Simulation summary

Au1 Cu1 Mn3 in I4mm, no. 107 | r²SCAN | V/N 14.7 A^3/atom
Al1 Li3 Sb2 in Ibam, no. 72 | r2SCAN+rVV10 | V/N 21.6 A^3/atom
Ir1 Rh4 Sc1 in C2/m, no. 12 | r²SCAN | V/N 14.5 A^3/atom
B2 Na1 O6 Ta1 in P-3, no. 147 | HSE06 | V/N 13.6 A^3/atom
Ba3 Ca1 Nb2 O9 in P-3m1, no. 164 | r²SCAN | V/N 14.7 A^3/atom
Hg2ZnCl4 in Pnma | r2SCAN+rVV10 | V/N 29.5 A^3/atom
double perovskite Ca₂AlTaO₆ | r²SCAN | V/N 11.1 A^3/atom
Al3 Cu5 Li1 in P-62m, no. 189 | r²SCAN | V/N 12.6 A^3/atom